Simulation summary

Task: estimate the LAK on r2SCAN geometries result for a Zn atom (with a share of the trapped electrons; neighbours O at 1.94, 2.03 and 2.13 Å; nearest metal Zn at 2.48 Å; 6.02 Å from the defect) at interstitial H (charge -1; as a hydroxyl; nearest metals Zn at 2.3 Å, In at 2.4 Å, Zn at 2.4 Å, Zn at 2.5 Å and Zn at 2.8 Å) in amorphous InGaZnO4 (remark: such values missed their lab check; a learned potential made the glass; it may ionize in a larger cell; metals trap two of the electrons, and in HSE06 such forms are almost never as stable as charge +1; includes a lasting rearrangement of the glass).
Answer: QCC C_Q for Zn-67 -21.5 MHz and EFG tensor asymmetry 0.69